1. gas-phase reaction Hf(CH3)2Cp2 + cyclo[NHSiH2NHSiH2] → Hf(NHSiH2NHSiH2CH3)(CH3)Cp2, second reactant: a molecular model of a silazane ring of two Si; surface modeled: silicon nitride: ωB97X-D3(BJ) Hf-C distance (broken bond, in the product) 4.99 Å, Hf-C Mayer bond order (broken bond, in the product) 0.00, Hf-N distance (new bond in the product) 2.09 Å, Hf-N Mayer bond order (new bond in the product) 0.98, Si-C distance (new bond in the product) 1.87 Å, Si-C Mayer bond order (new bond in the product) 1.11
2. gaseous Hf(tBu)(OMe)3: PBE0-D3(BJ) Hf-C distance (centre to ligand) 2.235 Å, Hf-O distance (centre to ligand) 1.912 Å, intrinsic atomic orbital charge on the central Hf 1.50 e, Bader charge on the central Hf 2.54 e
3. transition state of the gas-phase reaction Hf(N(CH3)2)3Cp + C6H5OH → Hf(OC6H5)(N(CH3)2)3 + CpH, singlet path; second reactant: a molecular model of a phenolic hydroxyl; surface modeled: an oxidised carbon mask, or a resist: ωB97X-D3(BJ) Hf-C distance (breaking bond) 2.64 Å, Hf-C Mayer bond order (breaking bond) 0.77, H-O distance (breaking bond) 1.33 Å, H-O Mayer bond order (breaking bond) 0.29, Hf-O distance (forming bond) 2.18 Å, Hf-O Mayer bond order (forming bond) 0.48
4. transition state of the gas-phase reaction HfCpCl3 + Si(OH)2(OSiH3)2 → Hf(OSi(OH)(OSiH3)2)Cl3 + CpH, singlet path; second reactant: a molecular model of a geminal silanol; surface modeled: silica: ωB97X-D3(BJ) (remark: another of the model's groups binds in the highest saddle, which may lie too low) Hf-C distance (breaking bond) 2.49 Å, Hf-C Mayer bond order (breaking bond) 0.81, H-O distance (breaking bond) 1.23 Å, H-O Mayer bond order (breaking bond) 0.39, Hf-O distance (forming bond) 2.13 Å, Hf-O Mayer bond order (forming bond) 0.63
5. transition state of the gas-phase reaction Hf(CH3)2Cp2 + cyclo[OSiH2OSiH2OSiH2OSiH2] → Hf(OSiH2OSiH2OSiH2OSiH2CH3)(CH3)Cp2, singlet path; second reactant: a molecular model of a siloxane ring of four Si; surface modeled: silica: ωB97X-D3(BJ) Hf-C distance (breaking bond) 2.53 Å, Hf-C Mayer bond order (breaking bond) 0.57, Si-O distance (breaking bond) 1.71 Å, Si-O Mayer bond order (breaking bond) 0.82, Hf-O distance (forming bond) 2.30 Å, Hf-O Mayer bond order (forming bond) 0.26
6. transition state of the gas-phase reaction Hf(CH3)2Cp2 + SiF(OH)(OSiH3)2 → Hf(OSiF(OSiH3)2)(CH3)2Cp + CpH, singlet path; second reactant: a molecular model of a silanol beside a fluoride; surface modeled: silica: ωB97X-D3(BJ) Hf-C distance (breaking bond) 2.60 Å, Hf-C Mayer bond order (breaking bond) 0.72, H-O distance (breaking bond) 1.24 Å, H-O Mayer bond order (breaking bond) 0.35, Hf-O distance (forming bond) 2.15 Å, Hf-O Mayer bond order (forming bond) 0.48
7. the gas-phase reaction Hf(CH3)2Cp2 + cyclo[CH2SiH2CH2SiH2] → Hf(CH2SiH2CH2SiH2CH3)(CH3)Cp2, second reactant: a molecular model of a carbosilane ring of two Si; surface modeled: a low-k organosilicate: ωB97X-D3(BJ) Hf-C distance (reacting bond in the first reactant) 2.25 Å, Hf-C Mayer bond order (reacting bond in the first reactant) 1.07, Hirshfeld charge on the Hf in the first reactant 0.53 e, Si-C distance (reacting bond in the second reactant) 1.89 Å, Si-C Mayer bond order (reacting bond in the second reactant) 1.03, Hirshfeld charge on the Si at the reaction site in the second reactant 0.34 e
8. the transition state of the gas-phase reaction Hf(CH3)2Cp2 + HOSiH2OSiH2OH → Hf(OSiH2OSiH2OH)(CH3)Cp2 + CH4, singlet path; path: proton relay through the neighboring OH; second reactant: a molecular model of a pair of neighbouring silanols; surface modeled: silica: ωB97X-D3(BJ) Hf-C distance (breaking bond) 2.49 Å, Hf-C Mayer bond order (breaking bond) 0.63, H-O distance (shorter breaking bond) 0.96 Å, H-O Mayer bond order (shorter breaking bond) 0.90, H-O distance (longer breaking bond) 1.09 Å, H-O Mayer bond order (longer breaking bond) 0.53
9. product complex of the gas-phase reaction Hf(N(CH3)2)3Cp + HOSiH2OSiH2OH → Hf(OSiH2OSiH2OH)(N(CH3)2)3 + CpH, singlet; second reactant: a molecular model of a pair of neighbouring silanols; surface modeled: silica: ωB97X-D3(BJ) Hf-C distance (bond that the reaction breaks) 4.17 Å, Hf-C Mayer bond order (bond that the reaction breaks) 0.02, H-O distance (bond that the reaction breaks) 2.37 Å, H-O Mayer bond order (bond that the reaction breaks) 0.00, Hf-O distance (bond that the reaction forms) 2.02 Å, Hf-O Mayer bond order (bond that the reaction forms) 0.81
10. gas-phase reaction Hf(CH3)2Cp2 + cyclo[OSiH2OSiH2OSiH2] → Hf(OSiH2OSiH2OSiH2(cyclo[CHCHCHCHCH]))(CH3)2Cp, second reactant: a molecular model of a siloxane ring of three Si; surface modeled: silica: ωB97X-D3(BJ) Hf-C distance (broken bond, in the product) 3.93 Å, Hf-C Mayer bond order (broken bond, in the product) 0.02, Hf-O distance (new bond in the product) 1.96 Å, Hf-O Mayer bond order (new bond in the product) 0.91, Si-C distance (new bond in the product) 1.89 Å, Si-C Mayer bond order (new bond in the product) 0.91
11. the transition state of the gas-phase reaction Hf(CH3O)(MeCp)2(CH3) + cyclo[CH2SiH2CH2SiH2] → Hf(CH2SiH2CH2SiH2CH3)(CH3O)(MeCp)2, singlet path; second reactant: a molecular model of a carbosilane ring of two Si; surface modeled: a low-k organosilicate: ωB97X-D3(BJ) (remark: another of the model's groups binds in the highest saddle, which may lie too low) Hf-C distance (breaking bond) 2.58 Å, Hf-C Mayer bond order (breaking bond) 0.55, Si-C distance (breaking bond) 2.01 Å, Si-C Mayer bond order (breaking bond) 0.76, Hf-C distance (forming bond) 2.55 Å, Hf-C Mayer bond order (forming bond) 0.42
12. transition state of the gas-phase reaction Hf(CH3)2Cp2 + Si(OH)(CH3)(OSiH3)2 → Hf(OSi(CH3)(OSiH3)2)(CH3)Cp2 + CH4, singlet path; second reactant: a molecular model of a silanol beside a methyl; surface modeled: a low-k organosilicate: ωB97X-D3(BJ) Hf-C distance (breaking bond) 2.52 Å, Hf-C Mayer bond order (breaking bond) 0.72, H-O distance (breaking bond) 1.06 Å, H-O Mayer bond order (breaking bond) 0.58, Hf-O distance (forming bond) 2.30 Å, Hf-O Mayer bond order (forming bond) 0.38